First-principles data

According to HSE06 on r²SCAN geometries, an O atom (neighbours Zn at 1.98 Å (which has 4 O), In at 2.05 Å (5 O), In at 2.05 Å (2 O); 3.23 Å from the defect) at an O vacancy holding one H (charge 0; as H on metal; the missing O was bonded to 2 In and 1 Ga; nearest metals Ga at 1.8 Å, In at 2.0 Å, In at 3.0 Å, Zn at 3.1 Å and In at 3.8 Å) in low-density a-InGaZnO4 model with ρ = 4.75 g·cm⁻³ (remark: not checked against measurements; a learned potential made the glass; this form is never the stable one in HSE06) has a contact hyperfine parameter for O-17 of -52.9 MHz, a smallest-magnitude principal value of the ¹⁷O hyperfine tensor of -31.8 MHz, an intermediate-magnitude principal value of the ¹⁷O hyperfine tensor of -33.4 MHz and a principal ¹⁷O hyperfine coupling constant of largest magnitude of -93.6 MHz.